First-principles data

Q: What does HSE06+D3(BJ) give for SiTe2 (space group C2/c)?
A: The theoretical band gap is 0.26 eV.

Q: What does HSEsol give for La4Bi2AsTe (space group P2/m, monoclinic)?
A: The theoretical band gap is 0.00 eV.

Task: estimate the HSE12 result for a two-dimensional structure of Sn3Ge2Se10 (space group C2/m, monoclinic) (1L).
Answer: theoretical band gap 1.16 eV

Q: What does r2SCANh give for AgSi2P3 (space group Cm, monoclinic) (remark: doubtful)?
A: The theoretical band gap is 0.51 eV.